Simulation summary

Q: What does HSE06 on r2SCAN geometries give for an O atom (bonded to 1 In and 2 Ga; 3.73 Å from the defect) at an O vacancy (charge 0; the missing O was bonded to 1 In and 2 Zn; nearest metals Zn at 1.6 Å, In at 1.8 Å, Zn at 2.1 Å, Zn at 3.8 Å and In at 4.0 Å) in amorphous InGaZnO4 of low density (5.24 g/cm³) (remark: such values missed their lab check; a learned potential made the glass)?
A: The quadrupole coupling C_Q of ¹⁷O is 6.24 MHz.